DFT results

WO3 (Pm-3m), +1.6% uniaxial strain along [001]
functional: WC
strain energy per atom: 6.912 meV/atom
tension-positive uniaxial stress: 9.688 GPa

tetragonal SnTiBa2O6 (P4mm), +3% uniaxial strain parallel to [110]
functional: GGA-PBEsol
strain energy per atom: 7.880 meV/atom
tension-positive uniaxial stress: 6.190 GPa

hexagonal BiGaCu6 (P-6m2), biaxially strained by +1% in the (0001) plane, cell otherwise fixed
functional: PET-OMat-S (machine-learned potential)
strain energy per atom: 1.699 meV/atom
average in-plane stress (tensile positive): 1.831 GPa

MoO3 (Cmcm), +3% biaxial strain in the (010) plane
functional: rev-vdW-DF2
strain energy per atom: 27.62 meV/atom
average in-plane stress (tensile positive): 11.64 GPa

orthorhombic TaTiSi4 (F222), -1% (010) biaxial strain
functional: PET-OMat-S (machine-learned potential)
strain energy per atom: 3.956 meV/atom
average in-plane stress (tensile positive): -4.476 GPa

ordered AlTe0.5Se0.5, atomically thin sheet, under an in-plane biaxial strain of -1%
functional: GGA-PBEsol
strain energy per atom: 1.833 meV/atom
mean normal membrane stress (tension positive): -0.859 N/m

MgZnSe2 (P4/mmm), +6.75% shear strain between [110] and [001]
functional: GGA-PBE
strain energy per atom: 11.02 meV/atom
tangential stress: 2.552 GPa

BaSrSi4 (I-4m2), -0.75% biaxial strain in the (001) plane
functional: PET-OMAD-S (machine-learned potential)
strain energy per atom: 0.841 meV/atom
average in-plane stress (tensile positive): -0.791 GPa

trigonal ordered Mg0.375Cd0.625 (P3m1), +3% [1-100] uniaxial strain, lateral dimensions fixed
functional: MACE-MPA-0 (machine-learned potential)
strain energy per atom: 2.550 meV/atom
tension-positive uniaxial stress: 1.179 GPa

2H-GaCuO2, +3% (0001) biaxial strain
functional: r2SCAN+D3(BJ)
strain energy per atom: 17.75 meV/atom
average in-plane stress (tensile positive): 8.338 GPa

tetragonal RuWN (P4/nmm), -1.2% uniaxial strain parallel to [100]
functional: PET-OMat-S (machine-learned potential)
strain energy per atom: 2.813 meV/atom
tension-positive uniaxial stress: -6.562 GPa

wurtzite AlAs (P63mc), -3% biaxial strain in the (0001) plane
functional: r²SCAN
strain energy per atom: 24.22 meV/atom
average in-plane stress (tensile positive): -5.834 GPa

orthorhombic ZnEuSiSe4 (Ama2), biaxially strained by +1% in the (010) plane, cell otherwise fixed
functional: PET-OMat-S (machine-learned potential)
strain energy per atom: 1.100 meV/atom
average in-plane stress (tensile positive): 0.628 GPa

triclinic Ga2Ag2SeS3 (P1), -1.2% (001) biaxial strain
functional: GGA-PBEsol
strain energy per atom: 1.881 meV/atom
average in-plane stress (tensile positive): -1.056 GPa

wurtzite Si0.5Ge0.5 (P63mc), +4.5% (0001) biaxial strain
functional: Tersoff (force field)
strain energy per atom: 49.62 meV/atom
average in-plane stress (tensile positive): 7.713 GPa

monoclinic Pd5PtGe2Si (Pm), -1% uniaxial strain parallel to [100]
functional: PET-OMat-S (machine-learned potential)
strain energy per atom: 0.445 meV/atom
tension-positive uniaxial stress: -0.972 GPa

hexagonal NiCe2Si3 (P-6m2), +3% uniaxial strain parallel to [11-20]
functional: GGA-PBEsol
strain energy per atom: 6.498 meV/atom
tension-positive uniaxial stress: 3.991 GPa

hexagonal La2O3 (P-3m1), +1% uniaxial strain parallel to [0001]
functional: PBE+D3(BJ)
strain energy per atom: 0.463 meV/atom
tension-positive uniaxial stress: 0.920 GPa

pyrite-type NiS2 (Pa-3), -1% (001) biaxial strain
functional: PET-MAD-S 1.6 (machine-learned potential)
strain energy per atom: 0.841 meV/atom
average in-plane stress (tensile positive): -0.806 GPa

rhombohedral ordered PbSe0.5Te0.5 (R-3m), +0.5% (0001) biaxial strain
functional: GFN1-xTB (tight binding)
strain energy per atom: 0.366 meV/atom
average in-plane stress (tensile positive): 0.412 GPa

columbite TiO2, -1% uniaxial strain parallel to [001]
functional: SevenNet-l3i5+D3(BJ) (machine-learned potential)
strain energy per atom: 0.725 meV/atom
tension-positive uniaxial stress: -2.239 GPa

MnGeO3 ilmenite, +2.4% (0001) biaxial strain
functional: PET-OMat-S (machine-learned potential)
strain energy per atom: 13.90 meV/atom
average in-plane stress (tensile positive): 8.231 GPa

Ti3InN (Pm-3m), +1.5% uniaxial strain along [110]
functional: SevenNet-0+D3(BJ) (machine-learned potential)
strain energy per atom: 1.523 meV/atom
tension-positive uniaxial stress: 2.260 GPa

tetragonal Hf2PbBaO6 (P4/mmm), +6.75% shear deformation between [110] and [001]
functional: PET-OMat-S+D3(BJ) (machine-learned potential)
strain energy per atom: 16.38 meV/atom
tangential stress: 5.435 GPa